Computed values

* Zn$_{2}$RuFe$_{3}$Ge$_{2}$ (I4mm, tetragonal): DFT-LDA (remark: doubtful: it includes the strain energy of another functional's geometry) enthalpy of mixing ΔH$_{mix}$ from the P4/mmm end members Ru$_{2}$ZnGe and Fe$_{2}$ZnGe 23.78 meV/atom